Computed values

compound	symmetry	case	theory	remark	highest Γ-point phonon frequency [1/cm]
ordered Ga0.5Al1.5O3	R3, #146	-1.5% isotropic strain within the (0001) plane	DFT (LDA)	without LO-TO splitting	758
CrB-type strontium monosilicide	-	-	DFT-PBEsol	without LO-TO splitting	353
Ru3Sb	Pm-3m, #221	-	DFT-PBE	without LO-TO splitting	205
ordered CdS0.75Se0.25	P3m1, #156	under an applied pressure of 2 GPa	DFT-PBE	without LO-TO splitting	291
nisbite (nickel diantimonide)	-	(010)-plane biaxial strain: +1.6%, cell clamped out of plane	DFT-PBEsol	without LO-TO splitting	233
ScInN2	P4/mmm	+1.2% uniaxial strain along [110]	DFT-r2SCAN	without LO-TO splitting	532
Al4Sb3As	Amm2	+1.6% biaxial strain in the (001) plane, other dimensions held	PET-OMAD-S (machine-learned potential)	without LO-TO splitting	337
ZrMoN2	P-3m1	-	SevenNet-l3i5 (machine-learned potential)	without LO-TO splitting	404